{"compound": "clean TiN(100)", "system": "surface Ti atom (bonded to 5 N, and to Cl of the adsorbate; 0.1 Å above the adsorbate-free surface's top heavy atom) beside reacted ClF3 (split into Cl (on Ti) and 3 × F (on Ti)), surface concentration Γ = 0.86 nm⁻²", "method": "r²SCAN ΔSCF on r²SCAN+rVV10 geometries", "remark": "its lab check passed, but had no case like this; other products may be lower", "Ti 2p3/2 binding energy shift relative to the substrate peak [eV]": 0.68, "ΔBE_initial(Ti 2p3/2) vs. substrate peak [eV]": 0.73, "final-state (screening) contribution to the Ti 2p3/2 binding energy shift from the substrate line [eV]": -0.05}
{"compound": "bare C54-TiSi2(001)", "system": "surface Ti atom (bonded to 6 Si, and to O and C of the adsorbate; level with the adsorbate-free surface's top heavy atom) beside reacted CoCp(CO)2 (split into C5H5Co (on Si and Ti), CO (on Ti) and CO (on Si and Ti)), coverage 0.64 per nm²", "method": "r²SCAN ΔSCF on r²SCAN+rVV10 geometries", "remark": "its lab check passed, but had no case like this; the thin slab distorts; the surface is metastable, as it has a lower form; other products may be lower", "Ti 2p3/2 binding energy shift relative to the substrate peak [eV]": 0.66, "ΔBE_initial(Ti 2p3/2) vs. substrate peak [eV]": 0.90, "final-state (screening) contribution to the Ti 2p3/2 binding energy shift from the substrate line [eV]": -0.24}